DFT results

Ca4SeTe3 (Cmmm) (+1.5% uniaxial strain along [010]) was studied in DFT (r2SCAN), where its energy relative to the unstrained structure equals 1.838 meV atom⁻¹ and its tension-positive uniaxial stress equals 1.237 GPa.

Sr6Bi3IBr2 (C2/m) (+4.5% biaxial strain in the (001) plane) was studied in DFT-PBEsol, where its energy relative to the unstrained structure equals 18.16 meV atom⁻¹ and its mean in-plane normal stress in the tension-positive convention equals 1.616 GPa.